DFT results

At the RPBE level, tetragonal intermetallic CrFeHgZn (P4mm) (at p = 4 GPa) (remark: not the ground state; doubtful: it relaxed to a cell whose proportions differ from the given one's by over 8%) shows a volume of 15.7 Å³/atom.

At the DFT-PBE level, tetragonal lanthanum chromium germanide LaCr9Ge4 (I4/mcm) shows a lattice constant a of 8.186 Å and a lattice constant c of 12.02 Å.